Within vdW-DF-cx, the (10-10) surface of Zr3RuZn2 (P-3m1) (15.9 Å film) (remark: doubtful: it includes the strain energy of another functional's geometry) is found to have a surface energy of 2.2 J m⁻².

The (100) face of MnAg3Se4 (#121) (8.8 Å thick layer) was studied in DFT (r2SCAN), where its surface energy equals 0.3 J m⁻².

Within PET-OMat-S (machine-learned potential), the (110) surface of Co2PtNi2 (I4/mmm) (7.3 Å film) is found to have a surface energy of 2.2 J m⁻².

Within rVV10, the (110) face of TiWB2 (#38) (6.6 Å thick layer) (remark: doubtful: it includes the strain energy of another functional's geometry) is found to have a surface energy of 3.4 J m⁻².

The (100) face of ordered Ga0.6Al0.4Sb (#5) (4.8 Å thick layer) was studied in DFT (r2SCAN), where its surface energy equals 0.9 J m⁻².

Within DFT (r2SCAN), the (10-10) face of TaNiGa (#189) (10.9 Å thick layer) is found to have a surface energy of 2.7 J m⁻².

Within PET-MAD-S 1.6 (machine-learned potential), the (100) face of SrPtZn (#129) (4.3 Å thick layer) is found to have a surface energy of 0.8 J m⁻².

The (010) face of ZrWMoN2 (#9) (10.4 Å thick layer) was studied in hybrid DFT (HSE06) (remark: doubtful: it includes the strain energy of another functional's geometry), where its surface energy equals 2.6 J m⁻².